DFT results

With rev-vdW-DF2, we obtain for further C atom added to Rh(211) with an existing C coverage of 5.6 atoms nm⁻² (surface cell area 1.07 nm²) (remark: this method missed its lab check on clean surfaces; the layer has a lower arrangement that the search missed) a formation energy referenced to gas-phase CH4 and H2 of 1.61 eV and a ΔE_ads relative to the clean surface (positive = weaker adsorption) of 0.68 eV.
With HISS, we obtain for a vacant oxygen site near the boundary between the Al2O3 overlayer and arsenic-terminated GaAs(001) (2.5 Å into the amorphous Al2O3 from interface 1, the upper As-terminated (001) face of GaAs against Al2O3, at a site bonded to 3 Al, Fermi level at the VBM of GaAs, against O2 molecules) (remark: one site in one model; not checked against measurements) a formation energy of the defect with charge q = +1 of 7.46 eV and a formation energy of the defect with charge q = 0 of 6.89 eV.
With RPBE//rev-vdW-DF2, we obtain for nickel–CH3N(CH2)CH2CH2N(CH3)CH3 fragment on the Al-terminated NiAl(100) surface (remark: the same calculation in rev-vdW-DF2 missed its lab check) a formation energy w.r.t. Ni(s) + CH4(g) + NH3(g) + H2(g) of 6.17 eV.
With optB88-vdW//rev-vdW-DF2, we obtain for Rh(CH2CHCH2)(CO) adsorbed on silicon-terminated RhSi(011) with the MnP structure (lattice axes b < a < c) and a precoverage of 6.3 Cl per nm² (surface cell area 1.58 nm²) (remark: the same calculation in rev-vdW-DF2 missed its lab check on clean surfaces) a formation energy w.r.t. Rh(s) + CH4(g) + H2O(g) + H2(g) of 3.45 eV.
Calculations on interstitial O near the interface of Al2O3 on Al0.25Ga0.75N(0001) (0.9 Å into the amorphous Al2O3 from interface 1, the Ga face, (0001), of Al0.25Ga0.75N against Al2O3, bonded to 3 Al at charge +1, bonded to 3 Al at charge -2, Fermi level at the VBM of Al0.25Ga0.75N, against O2 molecules) with HSE06 (remark: one site in one model; the defect moves or rebonds away from this site; not checked against measurements) yield a formation energy of the defect with charge q = 0 of 0.74 eV.
Calculations on ZrCpCl adsorbed on Al-terminated D023-ZrAl3(110) with r2SCAN+rVV10//rev-vdW-DF2 (remark: the same calculation in rev-vdW-DF2 missed its lab check) yield a formation energy w.r.t. Zr(s) + CH4(g) + HCl(g) + H2(g) of 2.11 eV.
Calculations on an O vacancy near the interfaces of Hf0.5Zr0.5O2 over SiO2 on Si(001) (2.1 Å into the amorphous SiO2 from interface 2, the first interface of SiO2 with Hf0.5Zr0.5O2, at a site bonded to 2 Si, Fermi level at the VBM of Si, against O2 molecules) with HSE06 (remark: one site in one model; includes a wider rearrangement of the stack; not checked against measurements) yield a formation energy of the defect with charge q = +2 of 5.32 eV.
With r2SCAN, we obtain for interstitial O near the interface of HfO2/SiO2 on Si(001) (0.1 Å into the amorphous SiO2 from interface 2, the first interface of SiO2 with HfO2, bonded to 1 Hf + 1 O + 1 Si at charge 0, bonded to 1 Hf + 1 Si at charge -2, Fermi level at the VBM of Si, against O2 molecules) (remark: one site in one model; its depth differs with its charge; not checked against measurements) a formation energy of the defect with charge q = -1 of 0.06 eV.
With HISS, we obtain for an oxygen vacancy close to the interface between amorphous Al2O3 and (-201) β-Ga2O3 (1.1 Å into the β-Ga2O3 from interface 1, at a site bonded to 3 Ga, Fermi level at the VBM of β-Ga2O3, against O2 molecules) (remark: one site in one model; not converged with the cell's size; not checked against measurements) a formation energy of the defect with charge q = +2 of -1.57 eV.
With r2SCAN, we obtain for interstitial H in amorphous In2O3 (in cells of 150 atoms) (mean over sites, E_F = E_CBM, vs. ½H2) (remark: a learned potential made the glass; not checked against measurements; some of its traps are shallow in r2SCAN, and may ionise in a larger cell) a formation energy at charge -1 of 1.48 eV.
With RPBE//rev-vdW-DF2, we obtain for adsorbed CH3C(CH3)NCH on Ni–Si-terminated NiSi(010) (lattice constants ordered b < a < c) (remark: the same calculation in rev-vdW-DF2 missed its lab check) a ΔE_form with CH4, NH3 and H2 gases as the energy reference of 4.76 eV.
With RPBE//rev-vdW-DF2, we obtain for CH3CCHC(CH3)O/Ni2Al3(10-11) (Al-terminated) (remark: the same calculation in rev-vdW-DF2 missed its lab check) a ΔE_form with CH4, H2O and H2 gases as the energy reference of 4.83 eV.
With HISS, we obtain for interstitial H near the interface of Al2O3 on cation-terminated In0.5Ga0.5As(001) (7.3 Å into the In0.5Ga0.5As from interface 1, the upper cation-terminated (001) face of In0.5Ga0.5As against Al2O3, bonded to 1 As at charge +1, bonded to 1 Ga at charge -1, Fermi level at the VBM of In0.5Ga0.5As, against H2 molecules) (remark: one site in one model; not checked against measurements) a formation energy of the defect with charge q = +1 of 0.49 eV, a formation energy of the defect with charge q = 0 of 1.74 eV and a formation energy of the defect with charge q = -1 of 2.41 eV.
With RPBE//rev-vdW-DF2, we obtain for C2H5 adsorbed on Mo(110) precovered with 5.3 I per nm² (1.12 nm² cell) (remark: the same calculation in rev-vdW-DF2 missed its lab check on clean surfaces) a formation energy referenced to gas-phase CH4 and H2 of 2.44 eV and a ΔE_ads relative to the clean surface (positive = weaker adsorption) of 1.12 eV.
With optB88-vdW//rev-vdW-DF2, we obtain for CHOH adsorbed on Ru(0001) precovered with 2.9 CH2CHCH2 per nm² (1.02 nm² cell) (remark: the same calculation in rev-vdW-DF2 missed its lab check on clean surfaces; an adsorbed state may be short-lived) a ΔE_form with CH4, H2O and H2 gases as the energy reference of 1.48 eV and a ΔE_ads relative to the clean surface (positive = weaker adsorption) of 0.32 eV.
Calculations on CH2CCH(ads) on Ir(100) with rev-vdW-DF2 (remark: this method missed its lab check) yield a formation energy referenced to gas-phase CH4 and H2 of 1.62 eV.